With r2SCAN+rVV10, we obtain for triclinic BiZn₄Sb₇O₁₆ [P1, no. 1] a volume of 15.2 Å^3/atom. Calculations on tetragonal Li₆SnGe [P4/mmm, no. 123] (spin-orbit: if heavy) with Eliashberg theory (on r2SCAN's linear response, with PBEsol's spin-orbit correction) yield a Tc (iso. Eliashberg, r2SCAN, incl. any SOC correction) of 0.9 K, a Tc (anisotropic Eliashberg, r2SCAN, any SOC correction included) of 0.9 K, a r2SCAN e-ph coupling parameter λ (incl. SOC correction, if any) of 0.48, a r2SCAN logarithmically averaged phonon energy ħω_log, with the spin-orbit coupling correction if any of 16.3 meV, a Sommerfeld coefficient γ (r2SCAN, SOC-corrected where applicable) of 8.94 mJ/(mol K²) and a clean-limit λL (r2SCAN, SOC-corrected where applicable) of 45 nm. With Boltzmann equation in r2SCAN, we obtain for orthorhombic AlWO₄ [Immm, no. 71] (temperature: 300) an isotropic average of the lattice thermal conductivity at 300 K at the r2SCAN level of 23.5 W/m·K, a lattice thermal conductivity along the least conductive direction at 300 K (BTE, r2SCAN) of 13.65 W/m·K, an anisotropy factor κ_lat(max)/κ_lat(min) at T = 300 K from the BTE with the r2SCAN meta-GGA of 2.30, a mean fractional phonon linewidth at T = 300 K from r²SCAN Boltzmann transport calculations of 1.25 % and a r2SCAN BTE coherent share of κ_lat at 300 K of 2.42 %. With harmonic phonons (r2SCAN, with PBEsol+U's Born charges), we obtain for Al3V8(BO3)11 [R32] a lowest Γ-point optical phonon frequency (r2SCAN, negative if imaginary) of 42 cm-1, a r2SCAN maximum zone-center phonon frequency without the nonanalytic correction of 1236 cm-1, a lowest phonon frequency at cell-doubling wave vectors from r2SCAN (negative values denote imaginary modes) of 19 cm-1, a frequency of the most unstable phonon mode from r2SCAN (negative, or 0 if all modes are stable) of 0 cm-1, a maximum phonon frequency (r2SCAN) of 1369 cm-1 and an average phonon frequency (r2SCAN) of 568 cm-1. Calculations on tetragonal Sr₄As₂O [I4/mmm, no. 139] with r2SCAN+rVV10 yield a formation energy of -1.88 eV/atom. With an independent-particle absorption spectrum (r2SCAN, shifted to HSE06's gap), we obtain for HfTiMoO7 [Cmcm] (gap: HSE06, wavelength: 589, thickness: 500) a calculated blueshift of the optical absorption onset from the electronic band gap of 0.74 eV, a refractive index at 589 nm of 2.64 and a 589 nm birefringence of 0.737. With r2SCAN+U, we obtain for orthorhombic Cu₃AsO₄ [Pmn2₁, no. 31] a volume of 11.8 Å^3/atom. With HSE06 hybrid DFT, we obtain for orthorhombic BiSeCl [Pnma, no. 62] a calculated smallest direct band-gap energy Eg,dir of 2.43 eV. Calculations on hexagonal HgSn₄ [P6/mmm, no. 191] with r2SCAN meta-GGA yield a K0 of 49 GPa. Calculations on cubic La₂Bi₂O₇ [Fd-3m, no. 227] with r2SCAN meta-GGA yield a photon-energy span of the optically clear window above the lowest-lying plasmon mode of 1.41 eV, a bandwidth of hyperbolic dispersion of 0.00 eV, a chroma of 13, a lightness L* of 52, an a* of -12 and a color coordinate b* of 5. With r2SCAN+rVV10, we obtain for tetragonal LiNiGa₂ [P4/mmm, no. 123] a theoretical density of 6.70 g/cc, an energy relative to competing phases of 75 meV/atom, a cohesive energy Ec of 3.47 eV/atom and an electronic density of states at the Fermi level N(EF) of 0.24 per eV per atom. With r2SCAN meta-GGA, we obtain for rhombohedral Li₄Au₂InSn [R3m, no. 160] a formation energy of -0.54 eV/atom.